DFT results

one adsorbed Rh atom at a B-type step (triangular microfacet) of Rh(111) with an alternating Rh–Sn step edge by DFT (PBEsol) (remark: the same calculation in r2SCAN+rVV10 missed its lab check on barriers; the adatom is metastable, as it's lower once it enters or rearranges the surface; the added element's arrangement is assumed) => Ed on the upper terrace (hop mechanism) 0.194 eV, hop barrier for an adatom attached at the step's foot, moving along the step 0.676 eV, energy barrier for an adatom at the upper step edge to hop down to the lower terrace 0.831 eV, ESB for a descending hop (descent transition state relative to terrace transition state) 0.761 eV, activation energy for step descent via the exchange mechanism, starting at the upper edge 0.136 eV, ES barrier for descent by exchange, E_saddle(step) − E_saddle(terrace) 0.066 eV
one adsorbed Cu atom at a B-type step (triangular microfacet) of Cu(111) with an alternating Cu–Ru step edge by DFT (PBEsol) (remark: the same calculation in r2SCAN+rVV10 missed its lab check on barriers; the added element's arrangement is assumed) => Ed on the upper terrace (hop mechanism) 0.059 eV, hop barrier for an adatom attached at the step's foot, moving along the step 0.397 eV, energy barrier for an adatom at the upper step edge to hop down to the lower terrace 0.381 eV, ESB for a descending hop (descent transition state relative to terrace transition state) 0.107 eV, activation energy for step descent via the exchange mechanism, starting at the upper edge 0.084 eV, ES barrier for descent by exchange, E_saddle(step) − E_saddle(terrace) -0.190 eV
single Ru adatom at a type-A step edge (square microfacet) of Ir(111) by RPBE (remark: the same calculation in r2SCAN+rVV10 missed its lab check on barriers; functionals disagree on its spin) => Ed on the upper terrace (hop mechanism) 0.291 eV, hop barrier for an adatom attached at the step's foot, moving along the step 1.041 eV, energy barrier for an adatom at the upper step edge to hop down to the lower terrace 0.547 eV, ESB for a descending hop (descent transition state relative to terrace transition state) 0.015 eV, activation energy for step descent via the exchange mechanism, starting at the upper edge 0.535 eV, ES barrier for descent by exchange, E_saddle(step) − E_saddle(terrace) 0.003 eV
a single Ru adatom at a B step (with a triangular microfacet), with Cu in every third site of its edge, of Ru(0001) by r2SCAN+rVV10 (remark: this method missed its lab check on barriers; the program warned about an electronic state; functionals disagree on its spin; the slab's magnetism may be an artefact; the added element's arrangement is assumed) => Ed on the upper terrace (hop mechanism) 0.603 eV, hop barrier for an adatom attached at the step's foot, moving along the step 0.806 eV, energy barrier for an adatom at the upper step edge to hop down to the lower terrace 0.791 eV, ESB for a descending hop (descent transition state relative to terrace transition state) 0.398 eV, activation energy for step descent via the exchange mechanism, starting at the upper edge 0.244 eV, ES barrier for descent by exchange, E_saddle(step) − E_saddle(terrace) -0.149 eV
a single Al adatom at a B step (with a triangular microfacet), with In in every second site of its edge, of Al(111) by DFT (PBEsol) (remark: the same calculation in r2SCAN+rVV10 missed its lab check on barriers; the adatom is metastable, as it's lower once it enters or rearranges the surface; the added element's arrangement is assumed) => Ed on the upper terrace (hop mechanism) 0.071 eV, hop barrier for an adatom attached at the step's foot, moving along the step 0.277 eV, energy barrier for an adatom at the upper step edge to hop down to the lower terrace 0.533 eV, ESB for a descending hop (descent transition state relative to terrace transition state) 0.462 eV, activation energy for step descent via the exchange mechanism, starting at the upper edge 0.104 eV, ES barrier for descent by exchange, E_saddle(step) − E_saddle(terrace) 0.032 eV
a single Mo adatom at a close-packed step, with Ru in every second site of its edge, of Mo(110) by DFT (PBEsol) (remark: the same calculation in r2SCAN+rVV10 missed its lab check on barriers; the added element's arrangement is assumed) => Ed on the upper terrace (hop mechanism) 0.736 eV, hop barrier for an adatom attached at the step's foot, moving along the step 0.689 eV, energy barrier for an adatom at the upper step edge to hop down to the lower terrace 1.184 eV, ESB for a descending hop (descent transition state relative to terrace transition state) 0.892 eV, activation energy for step descent via the exchange mechanism, starting at the upper edge 0.484 eV, ES barrier for descent by exchange, E_saddle(step) − E_saddle(terrace) 0.192 eV